Simulation summary

formula, system, functional, remark, "log10(k1/s⁻¹), forward step, T = 200 °C", "log10(k1/s⁻¹), forward step, T = 300 °C", "log10(k1/s⁻¹), forward step, T = 400 °C", "log10 of the reverse rate constant in s⁻¹ at 300 °C, per site at unit coverages"
reaction Ni(CH3CH(CH2)CH3)(tmeda)Cl* → Ni(CH3C(CH2)CH3)(tmeda)Cl* + H* on Al/Ni-terminated NiAl(110), tmeda: tetramethylethylenediamine, harmonic transition-state theory on rev-vdW-DF2, this method missed its lab check on barriers, 1.9, 3.9, 5.4, 3.8
dissociation step *CH2C(C)CH → *CH2CC + *CH on the (10-11) facet of Ru, -, harmonic transition-state theory on RPBE//rev-vdW-DF2, -, 6.5, 7.7, 8.5, -0.6
SiHCl(ads) → SiCl(ads) + H(ads) on the Rh(211) surface, -, harmonic transition-state theory on RPBE//rev-vdW-DF2, -, 11.0, 11.3, 11.6, 0.1
surface decomposition of Ta(CH3)* to Ta(CH2)* + H* on the Al termination of Al3Ta(110), -, harmonic transition-state theory on optB88-vdW//rev-vdW-DF2, "the same calculation in rev-vdW-DF2 missed its lab check on barriers; the barrier may be too low, as DFT didn't follow the whole path", 5.7, 6.8, 7.6, 9.4